DFT results

FrInO2 in I-42d was studied in PBEsol, where its static k value equals 14. Within WC, Sb replacing Zn (Sb_Zn) (site 5 of 5) in trigonal Mg3 S5 Te3 Zn5 in P3m1 (1 out of 15) is found to have a net spin magnetic moment per cell of 0.960 μB and a maximum local spin moment of 0.473 μB. tetragonal Ba3 N2 Ni1 O1 in P4/mmm was studied in r2SCAN+rVV10, where its maximum local spin moment equals 1.075 μB. Within MS0, In replacing Zr (In_Zr) in Ruddlesden-Popper Ba2ZrO4 in I4/mmm (1 out of 5) is found to have a net spin magnetic moment per cell of 1 μB and a maximum local spin moment of 0.199 μB.